With ωB97M-V//r²SCAN+rVV10, we obtain for HBr adsorbed on Si(100)-(2×1) with one NH₂ and one H per dimer, all NH₂ on the same side of the row (coverage 0.85 per nm², reacted: split into Br (unbound) and H (on N), 1 Br-H bond opened) (remark: not checked against measurements; other products may be lower) a reactive adsorption energy relative to the gas-phase molecule (negative = exothermic) of -1.01 eV.